{"formula": "Ti₅N₂", "sg": "C2/c, No. 15", "xc": "r2SCAN", "elongation of the Wulff shape": 1.08, "equilibrium crystal shape (ECS) flatness": 1.028, "relative area of the most exposed facet family in the Wulff construction [%]": 24, "Wulff-shape surface energy Σγ_hkl A_hkl/ΣA_hkl [J/m2]": 2.35, "formation energy at a particle size of 5 nm [eV per atom]": -0.976, "Wadell sphericity of the Wulff polyhedron": 0.95}
{"formula": "Hf10In3Sb3", "sg": "P-62m", "xc": "r2SCAN+rVV10", "elongation of the Wulff shape": 1, "equilibrium crystal shape (ECS) flatness": 1.03, "relative area of the most exposed facet family in the Wulff construction [%]": 27, "Wulff-shape surface energy Σγ_hkl A_hkl/ΣA_hkl [J/m2]": 1.80, "formation energy at a particle size of 5 nm [eV per atom]": -0.128, "Wadell sphericity of the Wulff polyhedron": 0.97}
{"formula": "delafossite silver indium oxide", "xc": "r2SCAN", "elongation of the Wulff shape": 1.52, "equilibrium crystal shape (ECS) flatness": 1, "relative area of the most exposed facet family in the Wulff construction [%]": 74.5, "Wulff-shape surface energy Σγ_hkl A_hkl/ΣA_hkl [J/m2]": 0.87, "Wadell sphericity of the Wulff polyhedron": 0.85}
{"formula": "Sc₃GaN", "sg": "Pm3̄m, No. 221", "xc": "r2SCAN", "elongation of the Wulff shape": 1, "equilibrium crystal shape (ECS) flatness": 1, "relative area of the most exposed facet family in the Wulff construction [%]": 61, "Wulff-shape surface energy Σγ_hkl A_hkl/ΣA_hkl [J/m2]": 1.63, "formation energy at a particle size of 5 nm [eV per atom]": -1.069, "Wadell sphericity of the Wulff polyhedron": 0.93}
{"formula": "Ba₂MnTe₃", "sg": "Pnma, No. 62", "xc": "r2SCAN+rVV10", "elongation of the Wulff shape": 1.108, "equilibrium crystal shape (ECS) flatness": 1.09, "Wulff-shape surface energy Σγ_hkl A_hkl/ΣA_hkl [J/m2]": 0.53, "formation energy at a particle size of 5 nm [eV per atom]": -1.463, "Wadell sphericity of the Wulff polyhedron": 0.94}
{"formula": "Y₄SeS₂", "sg": "R3̄m, No. 166", "xc": "r2SCAN", "elongation of the Wulff shape": 1.09, "equilibrium crystal shape (ECS) flatness": 1, "Wulff-shape surface energy Σγ_hkl A_hkl/ΣA_hkl [J/m2]": 0.734, "formation energy at a particle size of 5 nm [eV per atom]": -1.719}
{"formula": "Sr₂Cu₂In", "sg": "Immm, No. 71", "xc": "r2SCAN+rVV10", "elongation of the Wulff shape": 1.09, "equilibrium crystal shape (ECS) flatness": 1.008, "relative area of the most exposed facet family in the Wulff construction [%]": 35, "Wulff-shape surface energy Σγ_hkl A_hkl/ΣA_hkl [J/m2]": 0.81, "formation energy at a particle size of 5 nm [eV per atom]": -0.049, "Wadell sphericity of the Wulff polyhedron": 0.95}
{"formula": "HgCd3Se4", "sg": "P-43m", "xc": "r2SCAN+rVV10", "elongation of the Wulff shape": 1, "equilibrium crystal shape (ECS) flatness": 1, "Wulff-shape surface energy Σγ_hkl A_hkl/ΣA_hkl [J/m2]": 0.42, "formation energy at a particle size of 5 nm [eV per atom]": -0.503, "Wadell sphericity of the Wulff polyhedron": 0.94}